Computed values

* TaN in P-6m2, cleavage through a sheet of O on N sites in the (10-10) plane, WC-type structure, 2.95 O per nm² or 1 per 4 primitive cells of the plane, neutral cell, cut between atomic planes 1.70 Å apart, with N outermost on one side and Ta on the other: DFT (r2SCAN) (remark: not checked against measurements; r2SCAN probably overstates the clean faces' magnetism) change in unrelaxed cleavage energy per O atom with respect to the pristine crystal -2.94 eV, critical cleavage stress σ_c for rigid separation 57.3 GPa, relative change in peak traction with respect to the pure crystal -9.0 %
* Co in P63/mmc, cleavage fracture along a (0001) sheet of O_i defects, 4.78 O per nm² or 1 per 4 primitive cells of the plane, neutral cell, cut between atomic planes 1.98 Å apart: DFT (PBEsol) (remark: not checked against measurements) change in unrelaxed cleavage energy per O atom with respect to the pristine crystal -2.43 eV, critical cleavage stress σ_c for rigid separation 26.7 GPa, relative change in peak traction with respect to the pure crystal -26.5 %